Computed values

PBE+D3(BJ) gives In2SSeTe (space group R3m) (fixed Sb2SSeTe cell) (remark: doubtful: the result may have an error that comes from the set-up or the analysis) an average In-site bond length (first coordination sphere) of 2.803 Å.